Simulation summary

When tetragonal intermetallic SrAl4 (space group I4/mmm) is calculated with r²SCAN+rVV10 (remark: doubtful), the density of states within about 0.2 eV of the Fermi level is 0.381 states/eV per atom.
We ran HSE06 on trigonal Cd2MgSSe2 (space group P3m1) and found that its theoretical smallest direct gap is 1.780 eV.